Computed values

Formula & Symmetry & System & Functional & Remark & Relaxation volume in charge state +1 with the Fermi level at the valence band maximum [Å3] & V_rel (q = +1, E_F = CBM) [Å3] \\
\hline
InGaZnO4 & P2/m & Li incorporated on the Zn sublattice paired with Al incorporated on the Zn sublattice, chemically ordered cations, lowest-energy relaxed structure in each charge state & DD-r2SCAN & not checked against measurements & -3.7 & -0.1 \\